DFT results

CuAsBrCl$_6$ in P1, #1
functional: r2SCAN+rVV10 shifted to the HSE06 gap
index of refraction at 589 nm along a principal axis tilted 34° from b: 2.00
n(589 nm) at 35° from the a axis: 2.09
589 nm refractive index for polarization 22° off the c-axis: 2.57

KBH4 in P42/nmc
functional: r²SCAN
Bader volume averaged over K sites: 20.9 Å^3
Bader volume averaged over B sites: 4.2 Å^3
Bader volume averaged over H sites: 11.6 Å^3

V5Sb(PO4)6 in P1
functional: r2SCAN+U
d$_{NN}$(P–O): 1.50 Å
d$_{NN}$(V–O): 1.91 Å
d$_{NN}$(Sb–O): 2.22 Å

RhIrO4 in Cmmm
functional: r²SCAN
plasma energy: 2.92 eV
square root of the mean-square Fermi velocity: 2.95 ×10⁵ m/s
ρ$_{0λ}$ product: 17.9 ×10⁻¹⁶ Ω m²
plasma frequency along the direction where it is lowest: 2.84 eV
largest principal value of ω$_p$: 2.99 eV
ρλ product along the best axis: 16.5 ×10⁻¹⁶ Ω m²

Hf$_2$ZrIr intermetallic in P4/mmm, #123
functional: r²SCAN
size of the Zr NMR quadrupolar coupling C$_Q$: 20.2 MHz
highest zero-field quadrupole resonance frequency of the Zr nuclei: 6.05 MHz

Ca$_3$ScSn$_{12}$ intermetallic in P4/mmm, #123
functional: r²SCAN
3d orbital population per Sc atom (occupied states): 1.9
scandium 3d band centre (filled states only, Fermi level at zero): -2.03 eV
5s orbital population per Sn atom (occupied states): 1.6
tin 5s band centre (filled states only, Fermi level at zero): -6.97 eV
5p orbital population per Sn atom (occupied states): 2.7
tin 5p band centre (filled states only, Fermi level at zero): -3.08 eV

FrNpSe2 in P63/mmc
functional: r2SCAN+rVV10
splitting between the top valence band and the next same-spin band: 0.21 eV

Ge8Se7S in P-1
functional: r2SCAN+rVV10
band gap pressure coefficient: -61.7 meV/GPa
computed volume deformation potential of the band gap a$_V$: 1.59 eV
inverse volume compressibility: 25.8 GPa

SrMgAg$_2$Au$_4$ intermetallic in R$\bar{3}$m, #166
functional: r²SCAN
Bader volume averaged over Sr sites: 18.7 Å^3
Bader volume averaged over Mg sites: 5.8 Å^3
Bader volume averaged over Ag sites: 18.9 Å^3
Bader volume averaged over Au sites: 26.0 Å^3

Y3Co4Ga2 in C2/m
functional: r²SCAN
V$_{zz}$ at the Ga nucleus: 9.56 ×10²¹ V/m²
EFG asymmetry parameter η at the Ga site: 0.21
size of the Ga NMR quadrupolar coupling C$_Q$: 39.5 MHz
highest zero-field quadrupole resonance frequency of the Ga nuclei: 19.9 MHz

iron tin antimonide Fe$_4$SnSb$_{12}$ in Im$\bar{3}$, #204
functional: r²SCAN
remark: metallic, and in good metals electrons carry most of the heat
Pugh's ratio B/G: 1.48
longitudinal sound velocity v$_L$: 4.23 km/s
speed of sound (transverse waves): 2.52 km/s
v$_m$: 2.79 km/s
θ$_{Debye}$: 291 K
lower limit of lattice thermal conductivity: 0.63 W/m·K

fluorite protactinium dioxide
functional: r²SCAN
plasma energy: 3.16 eV
square root of the mean-square Fermi velocity: 2.85 ×10⁵ m/s
ρ$_{0λ}$ product: 14.2 ×10⁻¹⁶ Ω m²

P$_4$O$_6$S$_4$ in I$\bar{4}$c2, #120
functional: r2SCAN+rVV10
n-type DOS effective mass: 1.5 m_0
electron effective density of states (Nc) at room temperature: 4.6e+19 cm⁻³
energy separation between the two lowest conduction bands: 0.00 eV
m$_h$: 2.3 m_0
hole density-of-states effective mass: 3.3 m_0
valence-band effective DOS at room temperature: 1.5e+20 cm⁻³

Li$_4$FeVTe$_2$O$_{12}$ in P1, #1
functional: r2SCAN+U
hole mass 9° off [110]: 3.0 m_0
hole mass 14° off [1$\bar{1}$0]: 21 m_0

CuAgAu$_2$ intermetallic in I4/mmm, #139
functional: HSE
computed energy band gap: 0.00 eV

Tl(HF)$_2$(AsF$_6$) in C2/m, #12
functional: r²SCAN
Bader partial charge averaged over Tl sites: 0.94 e
Bader partial charge averaged over As sites: 3.26 e
Bader partial charge averaged over H sites: 0.75 e
Bader partial charge averaged over F sites: -0.71 e

TiVMoCo in P4mm
functional: r²SCAN
product of resistivity and electron mean free path along the least favourable axis: 29.1 ×10⁻¹⁶ Ω m²

SrSbF5 in Pbcm
functional: HSE
computed energy band gap: 6.19 eV

actinium aluminum neptunium oxide AcAlNpO$_6$ in P312, #149
functional: r²SCAN
net magnetic moment μ: 0.11 μB/atom

rubidium (Rb) in I4/mmm, #139
functional: r²SCAN
nearest-neighbour Rb–Rb distance: 4.97 Å

hafnium germanide Hf$_5$Ge$_4$ in Pnma, #62
functional: r²SCAN
elastic constant C$_{11}$: 241 GPa
elastic constant C$_{12}$: 73.6 GPa
elastic constant C$_{13}$: 75.1 GPa
elastic constant C$_{22}$: 276 GPa
elastic constant C$_{23}$: 87.1 GPa
elastic constant C$_{33}$: 252 GPa

LaVOTe$_2$ in C2/m, #12
functional: r²SCAN
computed energy gap including spin-orbit interaction: 0.00 eV

zinc sulphate (ZnSO$_4$) in I$\bar{4}$, #82
functional: r²SCAN
elastic constant C$_{16}$: -0.9 GPa

Hf11Ga10 in I4/mmm
functional: r²SCAN
nearest-neighbour Ga–Ga distance: 2.58 Å
d$_{NN}$(Hf–Ga): 2.60 Å